First-principles data

Calculations on BP (F-43m) with C on 1.56% of the B sites (6.7×10²⁰ cm⁻³) (periodic array of neutral dopants, at the undoped r2SCAN lattice, no spin-orbit coupling) with LAK on r2SCAN geometries (remark: not checked against measurements) yield a height of the Fermi level above the conduction band bottom in the undoped crystal with the same free-electron density and a uniform neutralising background of 0.188 eV.

Calculations on a single tungsten adatom on the (111) surface of platinum with quarter-monolayer iodine coverage with transition-state theory on PBEsol (remark: not checked against measurements; it has partly or wholly broken a bond of the surface; the added element's arrangement is assumed; the prefactor is assumed, and may be tenfold off) yield a jump rate per path along the easiest diffusion direction at 25 °C of 1.8e+07 s⁻¹, a jump rate per path along the easiest diffusion direction at 100 °C of 3e+08 s⁻¹, a jump rate per path along the easiest diffusion direction at 250 °C of 7.7e+09 s⁻¹ and a jump rate per path along the easiest diffusion direction at 400 °C of 5e+10 s⁻¹.

Calculations on the reaction AlCl3* → AlCl2* + Cl* on Al-terminated γ-TiAl(110) precovered with 8.8 Cl per nm² (surface cell area 1.37 nm²) with RPBE//rev-vdW-DF2 (remark: the surface itself rearranges; the layer rearranges into a higher form than its reference, and a lower one may exist; an adsorbed state may be short-lived; the layer has a lower arrangement that the search missed; the search may have missed a lower arrangement of the layer; may include a further rebuilding of the surface; the layer is metastable; only an estimate, as no saddle converged; the reactant is unbound in this method, so this means little) yield an intrinsic activation energy of the surface step, from the adsorbed reactant of 1.22 eV.

Calculations on an O atom (bonded to 1 Ga and 3 Zn; 3.82 Å from the defect) at an O vacancy (charge +2; the missing O was bonded to 1 Ga and 2 Zn; nearest metals Zn at 1.9 Å, Ga at 2.4 Å, Zn at 2.4 Å, Ga at 2.7 Å and Zn at 2.8 Å) in amorphous Ga-Zn-O with Ga:Zn = 1:1 with DFT (r2SCAN) (remark: such values missed their lab check; a learned potential made the glass) yield an oxygen-17 quadrupolar coupling C_Q of -2.93 MHz and an asymmetry parameter of the nuclear quadrupole interaction of 0.48.

Calculations on P incorporated on the Ga sublattice in ordered Ga0.5Al0.5Sb [P-4m2, #115] (alloy with an ordered atomic arrangement) with r2SCAN+rVV10 yield a Bader charge of the P atom in charge state +2 of -0.53 e, a Bader charge of the P atom in charge state +1 of -0.42 e and a Bader charge of the P atom in charge state 0 of -0.33 e.

With rev-vdW-DF2, we obtain for an ordered monolayer of the phosphonic acid C11H23O3P (R-PO(OH)2 → RPO3H* + ½ H2, R = undec-10-enyl) on clean gold (111) surface (remark: this kind of calculation missed its lab check; without the herringbone reconstruction) a SAM packing density with the lowest energy per adsorbate (3.43 vs 3.92 vs 4.58) of 4.58 molecules/nm².

With DFT-PBEsol, we obtain for a kink in the [1-11]-oriented step on the (110) surface of nickel monoaluminide [Pm-3m, #221] (unreconstructed vicinal (10 7 -2) surface, kink spacing 11.6 Å, terrace width 8.5 Å, kink with 0.5 extra Al atoms relative to bulk and terraces) (remark: not checked against measurements; not converged with the slab's thickness or the k-mesh; negative in at least one functional, perhaps from numerical error or the kinks' interaction; depends on the convention for the step's length, here its perpendicular projection) a kink formation energy with chemical potentials halfway between the elemental limits of 66 meV.

With rev-vdW-DF2, we obtain for an isolated B adatom on the bare TaC(100) surface (remark: not checked against measurements) an adsorption energy relative to the free atom (negative = bound) of -4.756 eV.

Calculations on the surface reaction Ir(acac)(CO)2* → Ir(CH3C(O)CC(CH3)O)(CO)2* + H* on the Ir(211) surface carrying 7.7 preadsorbed CO per square nanometre (1.82 nm² cell, acac: acetylacetonate) with RPBE//rev-vdW-DF2 (remark: the barrier may be far too high, as the path may not begin at the reactant's lowest pose) yield a TS energy vs. gas-phase reactant of 2.58 eV and a coverage-induced shift of the transition-state energy from its clean-surface value, both relative to the gas phase of 3.62 eV.

Calculations on the surface reaction MoO2Cl2_ads → MoO2Cl_ads + Cl_ads on Mo(110) with 14.3 × 10¹⁴ cm⁻² of preadsorbed Al (surface cell area 1.12 nm²) with r2SCAN+rVV10//rev-vdW-DF2 (remark: the same calculation in rev-vdW-DF2 missed its lab check on clean surfaces' barriers) yield a TS energy vs. gas-phase reactant of -3.91 eV and a coverage-induced shift of the transition-state energy from its clean-surface value, both relative to the gas phase of 1.14 eV.

With RPBE//rev-vdW-DF2, we obtain for the transfer of a 1,3-cyclohexadiene ligand from adsorbed RhO(chd) to the Rh(100) surface to leave adsorbed RhO (chd: 1,3-cyclohexadiene) (remark: this method puts whole depositions too far uphill) a reaction energy for separately adsorbed reactants and products of 0.03 eV.

With DFT (r2SCAN), we obtain for an O atom (bonded to 1 Ga and 3 Zn; 2.98 Å from the defect) at an O vacancy (charge +2; the missing O was bonded to 1 In and 3 Zn; nearest metals Zn at 1.8 Å, Zn at 2.0 Å, Zn at 2.2 Å, In at 2.4 Å and Ga at 3.5 Å) in amorphous mixed oxide of indium, gallium and zinc in the atomic proportions 1:1:4 (remark: not checked against measurements; a learned potential made the glass; without the cell's charged background, about 0.2 eV higher per unit of positive charge; with the core hole its sign may differ) an initial-state O 1s core-level binding energy shift relative to the O average in the defect-free film of 0.30 eV and an initial-state contribution to the O 1s binding energy shift, referenced to the same atom with no defect present of -0.02 eV.

Calculations on B on N's site in h-BN [P63/mmc] (at the measured lattice, charge -1, spin 1/2, about C3v symmetry, nucleus: B with 3 N at 1.45 Å, 2.87 Å from the atom with the most spin) with hybrid DFT (HSE06) yield a nuclear quadrupole coupling constant of ¹¹B of 3.74 MHz, a nuclear quadrupole coupling asymmetry η of 0.00, a Voronoi spin population of the atom of 0.021 electrons and a p-orbital spin population in the atom's PAW sphere of -0.002 electrons.

With HISS, we obtain for V_O with NH added, near the amorphous HfO2/amorphous InGa3Zn2O8 interface (0.7 angstroms inside the InGa3Zn2O8 (amorphous) from interface 1) (remark: one site in one model; a nearby site is lower; a lower state of another sort isn't counted; a lower structure may be missing; the passivant doesn't stay bonded at the defect; the defect moves or rebonds away from this site; includes a wider rearrangement of the stack; not checked against measurements) a reaction energy of passivation referenced to N2 and H2 molecules (exothermic < 0), Fermi level at amorphous InGa3Zn2O8 mid-gap of -2.93 eV and a passivation reaction energy (negative if exothermic) from NH3, releasing H2, Fermi level at mid-gap of amorphous InGa3Zn2O8 of -1.70 eV.

With ωB97M-V//ωB97X-D3(BJ), we obtain for the ligand redistribution NbCl5(g) + GeH4(g) → NbHCl4(g) + GeH3Cl(g) an Eckart κ(T) for the highest transition state at T = 100 °C of 1, an Eckart κ(T) for the highest transition state at T = 200 °C of 1, an Eckart κ(T) for the highest transition state at T = 300 °C of 1 and an Eckart κ(T) for the highest transition state at T = 400 °C of 1.

Calculations on H interstitial in an amorphous In-W mixed oxide (In:W = 5:1 by moles of metal) (average over sites) with DFT (r2SCAN) (remark: a learned potential made the glass; not checked against measurements; the RPA puts such levels lower in energy; single trapped electrons weren't searched, and may be lower in hybrids) yield a (1+/1-) CTL below the CBM of -0.52 eV, an EC − ε(+1/-1) after any downhill hop in each charge state of -0.52 eV and a charge transition level ε(+1/-1) below the CBM with the -1 state restricted to the hydride of -0.88 eV.